DFT results

the reaction NH3* → NH2* + H* on Mo(110) precovered with 12.5 CO per nm², 1.12 nm² cell
functional: harmonic transition-state theory on optB88-vdW//rev-vdW-DF2
remark: the same calculation in rev-vdW-DF2 missed its lab check on clean surfaces' barriers; the products may have a lower form, or attract
300 °C reverse rate constant per site at unit coverages, log10(k/s⁻¹): 5.7

dissociation of adsorbed O2 into 2 O adatoms on Ru(0001) at an acetylacetonate coverage of 2.5 nm⁻², 1.59 nm² cell, acac: acetylacetonate
functional: harmonic transition-state theory on optB88-vdW//rev-vdW-DF2
remark: the same calculation in rev-vdW-DF2 missed its lab check on clean surfaces' barriers; the barrier may be far too high, as the top wasn't joined to the reactant; no saddle, as the path falls straight to the products
300 °C reverse rate constant per site at unit coverages, log10(k/s⁻¹): -19.7